DFT results

- Ag2P2O7 [C2/m]: DFT (r2SCAN) 46 component of the elastic stiffness tensor in Voigt notation 21.0 GPa
- NiP4O11 (nickel ultraphosphate) [P-1]: r²SCAN+U 44 component of the elastic stiffness tensor in Voigt notation 42.6 GPa, 55 component of the elastic stiffness tensor in Voigt notation 41.7 GPa, 66 component of the elastic stiffness tensor in Voigt notation 28.3 GPa, 14 component of the elastic stiffness tensor in Voigt notation 1.6 GPa, 15 component of the elastic stiffness tensor in Voigt notation 3.5 GPa, 16 component of the elastic stiffness tensor in Voigt notation -4.5 GPa
- Ca3Ni2Zn4 [C2/m]: DFT (r2SCAN) 46 component of the elastic stiffness tensor in Voigt notation 0.2 GPa
- Pd6AuIn2 [C2/m]: DFT (r2SCAN) (remark: elastically unstable) 46 component of the elastic stiffness tensor in Voigt notation 42.3 GPa
- C28H18Cl6 [P-1]: r²SCAN+rVV10 24 component of the elastic stiffness tensor in Voigt notation 1.8 GPa, 25 component of the elastic stiffness tensor in Voigt notation 0.0 GPa, 26 component of the elastic stiffness tensor in Voigt notation -2.2 GPa, 34 component of the elastic stiffness tensor in Voigt notation -2.8 GPa, 35 component of the elastic stiffness tensor in Voigt notation 0.6 GPa, 36 component of the elastic stiffness tensor in Voigt notation 0.8 GPa
- InCrSbO6 [P4_2nm]: r²SCAN+U 11 component of the elastic stiffness tensor in Voigt notation 273 GPa, 12 component of the elastic stiffness tensor in Voigt notation 184 GPa, 13 component of the elastic stiffness tensor in Voigt notation 152 GPa, 33 component of the elastic stiffness tensor in Voigt notation 418 GPa, 44 component of the elastic stiffness tensor in Voigt notation 58.9 GPa, 66 component of the elastic stiffness tensor in Voigt notation 202 GPa
- ZrRuP [Pnma]: DFT (r2SCAN) 44 component of the elastic stiffness tensor in Voigt notation 129 GPa, 55 component of the elastic stiffness tensor in Voigt notation 126 GPa, 66 component of the elastic stiffness tensor in Voigt notation 125 GPa
- calcium carbonate-IIIb [P-1]: DFT (r2SCAN) 45 component of the elastic stiffness tensor in Voigt notation 4.5 GPa, 46 component of the elastic stiffness tensor in Voigt notation -1.1 GPa, 56 component of the elastic stiffness tensor in Voigt notation -3.0 GPa